crystal & space group & method & density of states N(E) averaged over approximately EF ± 0.2 eV [states/eV per atom] \\
\hline
orthorhombic LaRhSi2 & Cmcm, orthorhombic & r2SCAN meta-GGA & 0.508 \\